crystal & case & functional & remark & reaction energy without zero-point or thermal corrections [eV] & reaction Gibbs energy at 200 °C with all gaseous species at partial pressures of 1 bar [eV] & reaction Gibbs energy at 300 °C with all gaseous species at partial pressures of 1 bar [eV] & reaction Gibbs energy at 400 °C with all gaseous species at partial pressures of 1 bar [eV] \\
\hline
reaction 3 RhCl(PF3)2(g) + 11/6 Si3H8(g) → Rh3Si4(s) + 6 PF3(g) + 3/2 SiCl2(g) + 22/3 H2(g) & - & rev-vdW-DF2 & this method missed its lab check, putting depositions too far uphill & -6.58 & -12.89 & -14.05 & -15.20 \\
the reaction Ir(EtCp)(chd)(g) + 35/2 H2(g) → Ir(s) + 13 CH4(g) & chd: 1,3-cyclohexadiene & r²SCAN+rVV10//rev-vdW-DF2 & this method missed its lab check, putting depositions too far uphill & -15.90 & -11.10 & -10.62 & -10.09 \\